Crystal & Space group & System & Functional & Remark & Migration barrier at a hydrostatic volume change of -1.5% [eV] & Migration barrier at a hydrostatic volume change of +1.5% [eV] & Migration barrier at -2% biaxial strain in the (001) plane in the most favourable orientation [eV] & Migration barrier at +2% biaxial strain in the (001) plane in the most favourable orientation [eV] & Migration barrier at -1% strain under uniaxial stress along [110] in the most favourable orientation [eV] & Migration barrier at +1% strain under uniaxial stress along [110] in the most favourable orientation [eV] \\
\hline
cubic BAs & F-43m & N migration by the interstitial mechanism, path: the lowest for long-range travel, charge +1 & r2SCAN meta-GGA & not checked against measurements & 1.467 & 1.499 & 1.591 & 1.555 & 1.537 & 1.448 \\
MgO & No. 225 & aluminum diffusing interstitially, path: the lowest for long-range travel, charge +1 & r2SCAN meta-GGA & not checked against measurements & 1.698 & 1.597 & 1.471 & 1.268 & 1.670 & 1.545 \\
BN & No. 216 & vacancy-mediated zirconium diffusion on the boron sublattice, path: the lowest for long-range travel, charge -2 & r2SCAN meta-GGA & not checked against measurements & 5.199 & 5.099 & 5.356 & 5.025 & 5.216 & 5.046 \\
CaF2 & Fm-3m & Sn migration by the vacancy mechanism, path: the lowest for long-range travel, on Ca's site, paired with a vacancy of Ca, charge 0 & r2SCAN meta-GGA & a rival form or path lies close; not checked against measurements & 2.065 & 1.790 & 1.988 & 1.591 & 1.861 & 1.846 \\